DFT results

When monoclinic NiCoRu (P2<sub>1</sub>/m) is calculated with PBE, the magnetization M is 0.48 Bohr magnetons per atom.
When Fe2B (I4/mcm) is calculated with PBEsol, the magnetization M is 1.09 Bohr magnetons per atom. Experiment gives it a saturation moment per atom of 1.27 μB (extrapolated to 0 K).
When NiCrO4 (Cmcm) is calculated with PBE+U, the magnetization M is 0.33 Bohr magnetons per atom.
We ran PBEsol on trigonal CuCoBa<sub>2</sub>O<sub>6</sub> (P-3m1) and found that its magnetization M is 0.00 Bohr magnetons per atom.
We ran PBEsol on the (010) surface of CoPtNi (Imm2) (8.9 Å film) and found that its magnetization M is 1.01 Bohr magnetons per atom.
When rhombohedral CoFeSc<sub>2</sub>O<sub>6</sub> (R3) is calculated with HSE06, the magnetization M is 0.50 Bohr magnetons per atom.
We ran PBEsol on a tetragonal Cu<sub>3</sub>Co(110) slab (P4/mmm) (5.2 Å film) and found that its magnetization M is 0.44 Bohr magnetons per atom.
We ran rSCAN on a tetragonal Cr<sub>2</sub>VO<sub>6</sub>(001) slab (P4<sub>2</sub>/mnm) (8.6 Å film) and found that its magnetization M is 0.56 Bohr magnetons per atom.
We ran HSE06 on a 2D slab of orthorhombic chromium sulfide bromide (Pmmn) (1 layer) and found that its magnetization M is 1.00 Bohr magnetons per atom.
When a hexagonal AlCrNbC(11-20) slab (P-6m2) (6.0 Å film) is calculated with PBEsol, the magnetization M is 0.27 Bohr magnetons per atom.
We ran PBEsol on the (111) surface of L12 PtFe3 (Pm-3m) (4.3 Å film) and found that its magnetization M is 2.35 Bohr magnetons per atom.
We ran PBE on a (001)-cut slab of Al<sub>6</sub>Co (about 13 Å thick, with Ti for the outermost Al) and found that its magnetization M is 0.04 Bohr magnetons per atom.